DFT results

Compound & Space group & Functional & Remark & Result \\
\hline
Cu$_2$TiO$_3$ & Cmc2$_1$, orthorhombic & DFT (r2SCAN) & - & highest principal lattice thermal conductivity (LTC) at 300 K from an r2SCAN phonon BTE calculation 2.26 W/m·K \\
CuGa$_2$AsS$_2$ & I-4m2, tetragonal & hybrid DFT (HSE06) & - & theoretical E$_g$ (direct) 1.14 eV; theoretical band gap with SOC 1.12 eV; ρ 4.67 g/cm³; E$_{compound}$ − E$_{competing}$ phases 40 meV/atom \\
smithsonite (zinc(II) carbonate) & R-3c, rhombohedral & DFT (r2SCAN) & - & net magnetic moment μ 0.0 μB per atom \\
FeCo$_2$ & P4/mmm, tetragonal & DFT (r2SCAN) & - & net magnetic moment μ 2.2 μB per atom \\
AlGeO$_3$ & P-31m, trigonal & Boltzmann equation in r2SCAN & - & off-diagonal share of the lattice thermal conductivity at 300 K from r2SCAN Boltzmann transport 1.00 %; ratio of largest to smallest principal lattice thermal conductivity at 300 K from the phonon Boltzmann equation at the r²SCAN level 1.53; κ$_{lat}$ along the lowest-conductivity axis (T = 300 K, BTE, r²SCAN) 33.10 W/m·K; mean relative phonon linewidth at 300 K (BTE, r2SCAN) 0.60 %; κ$_l$,avg at T = 300 K (r²SCAN) 44.81 W/m·K \\
Ga$_2$AlAsSe$_3$ & Cm, monoclinic & DFT (r2SCAN) & - & average sound velocity v$_m$ 2.68 km s⁻¹; max. P-wave velocity V$_P$ over all directions 4.84 km s⁻¹; minimum sound velocity over all directions 1.90 km s⁻¹; polycrystalline specific acoustic impedance ρv_L 19.3 MRayl; Cahill minimum thermal conductivity κ$_{min}$ at 300 K 0.57 W/m·K \\
Na2HgGeTe4 & I-42m & r2SCAN with independent particles and HSE06's gap, where absorption reaches 1 per μm & by direct transitions alone, 0.13 eV above the indirect gap & absorption onset (α = 1 μm⁻¹) 0.72 eV \\
Ba$_2$ThS$_6$ & P4$_2$/nmc, tetragonal & MPB, on r2SCAN+rVV10 with the gap of HSE06 & - & lower wavelength bound of a waveguide's anomalous-dispersion regime 729 nm \\